HSE06+D3(BJ) predicts that trigonal PtSnZrS6 [P3m1] (shear strain of +2.25% between the [1-100] and [0001] directions) (remark: without LO-TO splitting) has an ω_max(Γ) of 384 cm⁻¹.